formula & case & functional & remark & log10 of the uptake rate ratio of Mo(110) to SiO2 at 150 °C \\
\hline
bare Mo(110) versus amorphous SiO2 with 4.1 OH per nm² & initial uptake of tricarbonyl(trimethylenemethane)ruthenium after the inhibitor 3-hexyne (100 Pa; a full layer wherever it stays), precursor at 10 Pa & transition-state theory on optB88-vdW//r²SCAN+rVV10 (no better than guessing on published processes) & r2SCAN+rVV10 missed its lab check on sticking probabilities; first steps on ideal surfaces, not a film's selectivity; one patch of a glass that a learned potential made; the reference surface relaxed to a lower form; the slab has a lower form; this approach missed its lab check on selectivity; uptake on Mo(110) is rough & -16.5 \\